monoclinic SrSnGeO5 (C2/c), In_Ge center, 1 in 4 / vdW-DF / total spin magnetic moment of the cell 1 μB / maximum site-projected spin moment 0.273 μB
tetragonal CaPt4P2 (P42/mnm), Ca_Pt× center, 28-atom cell / v2-sregTM / density of electronic states g(E) within roughly 0.4 eV on either side of the Fermi level 0.425 states/eV per atom
tetragonal CsCdAs (P4/nmm) / DFT-r2SCAN / single-crystal elastic constant C44 10.31 GPa / polycrystalline Poisson's ratio ν (Hill average) 0.235 / longitudinal sound velocity v_l (polycrystalline) 2.689 km/s / speed of sound (shear waves, polycrystal) 1.583 km/s / elastic Debye temperature θ_D 164.6 K
monoclinic La2MoO6 (P21/c), V_La× center, 36-atom cell, from the pure elements / DFT-r2SCAN / formation energy 12.5 eV
La6GaSn2, (10-10) film, about 7 Å thick (on the ordered crystal's own axes) / HSEsol / calculated bandgap energy 0.0 eV
MoReS4 (Pm) / HSEsol / effective mass of electrons 1.11 mₑ
(100)-oriented monoclinic Zr6MoAg surface (C2/m), 7.0 Å film / BEEF-vdW / WF 4.0 eV
(100)-oriented tetragonal Hg3ZnSe4 surface (I-42m), 6.0 Å film / DFT (LDA) / E_vac − E_CBM 4.5 eV